First-principles data

TaTiMn4Al2 [P4/mmm, no. 123]; LDA (remark: doubtful: it includes the strain energy of another functional's geometry); energy of mixing ΔE_mix (reference states: TiMn2Al and TaMn2Al, both in space group Fm-3m) -1.791 meV per atom